| formula | system | theory | shortest bond from adsorbate B to surface W [Å] |
|---|---|---|---|
| BMe3 adsorbed on bare W(110) | coverage 0.88 per nm², intact | rev-vdW-DF2 | 2.46 |